DFT results

1. HfSnSSe₃ in P3m1, No. 156: r²SCAN+D3(BJ) CBM effective mass 0.41 m_e
2. SnC₂O₆ in C222, No. 21: mBJ CBM effective mass 0.70 m_e
3. GaNbO4 in Cmmm: PBE CBM effective mass 0.56 m_e
4. SrLuCuS₃ in Cmcm, No. 63: r²SCAN+rVV10 CBM effective mass 0.58 m_e
5. La2GaAlO6 in C2/m, -0.5% biaxial strain in the (001) plane: LDA CBM effective mass 0.68 m_e
6. ordered W₀.₂₅Mo₀.₇₅S₂ in P-6m2, No. 187, ε_[11-20] = +0.75%, uniaxial: PBE+D3(BJ) (remark: doubtful) CBM effective mass 0.60 m_e
7. ordered Ga₀.₂Al₀.₈Sb in Imm2, No. 44: LDA CBM effective mass 0.16 m_e
8. ZrGeSi₂O₈ in C2/m, No. 12, at 8 GPa: r2SCAN (remark: doubtful) CBM effective mass 1.14 m_e
9. Ga2Al2PAs3 in Cm, +2% uniaxial strain along [100]: r2SCAN (remark: doubtful) CBM effective mass 0.11 m_e
10. HfZrSi₂O₈ in I-4m2, No. 119, ε_[100] = -2.4%, uniaxial: PBEsol (remark: doubtful) CBM effective mass 1.72 m_e
11. YSc₂In₂N₅ in R-3m, No. 166, under biaxial strain of +0.8% in the (0001) plane: PBE CBM effective mass 0.36 m_e
12. LuScTa₂O₈ in C2, No. 5, under biaxial strain of -3% in the (001) plane: PBE CBM effective mass 1.45 m_e
13. K3TaO8 in I-42m, -0.75% biaxial strain in the (001) plane: r²SCAN+D3(BJ)-ATM CBM effective mass 1.52 m_e
14. ZrSi₃O₈ in P3, No. 143, at 1.5 GPa: r2SCAN CBM effective mass 0.62 m_e
15. ordered MoS₁.₅Se₀.₅ in Pmm2, No. 25: r²SCAN+rVV10 (remark: doubtful) CBM effective mass 0.73 m_e
16. ScBN₂ in Aem2, No. 39, at the lattice parameters of GaBN₂: vdW-DF-C09 CBM effective mass 0.49 m_e
17. Pb₂TiSnO₆ in Pmm2, No. 25: LDA CBM effective mass 0.58 m_e
18. rock-salt KCl in Fm-3m, No. 225: WC CBM effective mass 0.44 m_e [lab value: electron mass = 0.922 m_e (polaron mass, low temperature, cyclotron resonance)]
19. CsPbBr2I in Amm2: PBE+D3 CBM effective mass 0.16 m_e
20. Li₂SbPO₆ in R-3, No. 148: PBE CBM effective mass 0.63 m_e
21. ordered Bi₂S₁.₅Te₁.₅ in Cm, No. 8, under biaxial strain of +0.8% in the (100) plane: LDA CBM effective mass 0.35 m_e
22. Ga₃Al₃P₅As in Pmm2, No. 25, ε_[100] = -1%, uniaxial: PBE (remark: doubtful) CBM effective mass 0.19 m_e
23. Al₂B₂N₃As in Pmm2, No. 25, at 4 GPa: PBEsol CBM effective mass 0.24 m_e
24. In₄HfZrSi₂O₁₄ in Cm, No. 8: PBEsol CBM effective mass 0.42 m_e
25. Ga₃ScAl₂N₆ in P31m, No. 157, under biaxial strain of +0.5% in the (0001) plane: PBE CBM effective mass 0.24 m_e
26. MgCd₄ZnTe₆ in Cm, No. 8, under biaxial strain of +1% in the (001) plane: r2SCAN CBM effective mass 0.11 m_e
27. ordered WS₀.₅Se₁.₅ in P3m1, No. 156, ε_[1-100] = -1%, uniaxial: GFN1-xTB (tight binding) (remark: doubtful) CBM effective mass 0.59 m_e
28. cristobalite-type BPO₄, under biaxial strain of +0.8% in the (001) plane: mBJ CBM effective mass 0.69 m_e
29. ordered Ge₀.₂Si₀.₈C in R3m, No. 160, +3% biaxial strain parallel to (0001), zero out-of-plane strain: LDA CBM effective mass 0.32 m_e
30. Al₃B₅N₈ in Cm, No. 8, ε_[100] = +2%, uniaxial: PBEsol+D3(BJ) CBM effective mass 0.40 m_e
31. Si₂CN₄ in Aea2, No. 41, under biaxial strain of -1% in the (001) plane: PBE CBM effective mass 0.99 m_e
32. K2LuCuI6 in Fm-3m: PBEsol CBM effective mass 0.23 m_e